DFT (PBEsol) predicts that the point defect Fe_Al^{0} (site 3 of 3) in Al3 Fe1 Ir4 (P4/mmm) (32-atom supercell, elemental reference states) has a defect formation energy of 2.01 eV. rVV10 gives a neutral S-on-Te antisite in Hf3S5Te (P31m) (54-atom cell, from the pure elements) a defect formation energy of -1.46 eV. r2SCAN meta-GGA predicts that the point defect Nb_Ta^{0} (next to 8 W) in Nb1 Ta3 W8 (P3m1) (36-atom supercell, elemental reference states) has a defect formation energy of 0.10 eV. HSE06 hybrid DFT gives a neutral Au vacancy in Ca2AuO2Br (R-3m) (24-atom cell, from the pure elements) (remark: doubtful: it includes the strain energy of another functional's geometry) a defect formation energy of 2.53 eV. MACE-MPA-0 (machine-learned potential) gives the point defect Au_Pd^{0} (site 2 of 5) in Au1 Nb1 Pd14 (P4/mmm) (32-atom supercell, elemental reference states) a defect formation energy of -0.25 eV. HSE06 hybrid DFT gives a neutral Al interstitial in In5Al3Sb8 (Cm) (48-atom cell, from the pure elements) (remark: doubtful: it includes the strain energy of another functional's geometry) a defect formation energy of 2.41 eV. MS-B86bl predicts that a neutral Ru vacancy in RuRh2 (I4/mmm) (27-atom cell, Ru-rich) (remark: doubtful: it includes the strain energy of another functional's geometry) has a defect formation energy of 2.55 eV. optB86b-vdW gives a neutral Fr vacancy in FrSbO3 (P-1) (30-atom cell, from the pure elements) (remark: doubtful: it includes the strain energy of another functional's geometry) a defect formation energy of 4.96 eV. SevenNet-l3i5 (machine-learned potential) gives the point defect C_i^{0} in Ga5 Pt1 Rh4 (P4/mmm) (40-atom supercell, elemental reference states) a defect formation energy of 2.75 eV. DFT (PBEsol) predicts that the point defect V_Ge^{0} (site 2 of 2) in C3 Ge1 Si1 (Cm) (50-atom supercell, elemental reference states) has a defect formation energy of 0.69 eV. HSE06 hybrid DFT gives a neutral Ge-on-Sn antisite (next to 3 Ge and 1 Sn) in SnSiGe2 (Pm) (32-atom cell, from the pure elements) (remark: doubtful: it includes the strain energy of another functional's geometry) a defect formation energy of -0.15 eV. MACE-MPA-0 (machine-learned potential) predicts that a neutral V-on-Mo antisite in VMoMn4 (F-43m) (24-atom cell, from the pure elements) has a defect formation energy of -0.09 eV. DFT (PBEsol) predicts that the point defect Cu_Ni^{0} (next to 4 Co and 8 Ni) in Co1 Cu1 Ni6 (P4/mmm) (32-atom supercell, elemental reference states) has a defect formation energy of 0.28 eV. DFT (PBEsol) gives the point defect V_Rh^{0} (site 2 of 3) in La2 Rh4 Sb3 Y1 (P-4m2) (30-atom supercell, elemental reference states) a defect formation energy of 0.92 eV. r2SCAN meta-GGA gives the point defect V_Ge^{0} (site 4 of 7) in Ge7 S1 Se2 Te4 (Cm) (42-atom supercell, elemental reference states) a defect formation energy of 0.12 eV. PET-MAD-S 1.6 (machine-learned potential) gives a neutral Sn-on-Au antisite in Pd2AuSn4 (R-3m) (28-atom cell, from the pure elements) a defect formation energy of 0.58 eV.